- lithium orthosilicate (Li4SiO4) in Cmcm: r2SCAN formation energy -2.55 eV per atom; vs measured: Li4SiO4 (P21/m): formation enthalpy -552.5 kcal/mol (298 K)
- Na2RuNbO6 in P2_1/c: r2SCAN+rVV10 formation energy -2.10 eV per atom